Crystal & Symmetry & System & Method & Remark & Result \\
\hline
Zr2TiVS8 & P2/m & Se substituting for S (site 4 of 4), 1 in 16 & PBEsol+DMFT & doubtful: differences from other cells or methods may come from unequal k-meshes, smearings or other settings & largest lasting moment of a d shell in the paramagnet 1.643 μB; largest instantaneous moment of a d shell 2.191 μB \\
(100) WCo$_{2}$Pt surface & #119 & 5.5 Å thick film & PBEsol+DMFT & - & largest lasting moment of a d shell in the paramagnet 1.513 μB; largest instantaneous moment of a d shell 1.849 μB; mass enhancement of the quasiparticles 3.679 \\
(110) FeBi$_{2}$F$_{8}$ surface & #12 & 11.5 Å thick film & PBEsol+DMFT & - & largest lasting moment of a d shell in the paramagnet 3.922 μB; largest instantaneous moment of a d shell 3.932 μB \\
RuPdNi2B2 & Fmm2 & - & PBEsol+DMFT & - & largest lasting moment of a d shell in the paramagnet 0.172 μB; largest instantaneous moment of a d shell 1.527 μB; mass enhancement of the quasiparticles 1.332 \\